Calculated properties

At the DFT (r2SCAN) level, the (100) surface of Ti5As2S in Pbam (10.2 Å film) shows a work function of 3.7 eV. According to rev-vdW-DF2, La5IrGa2 (100) in No. 55 (19.8 Å film) has a work function of 2.6 eV.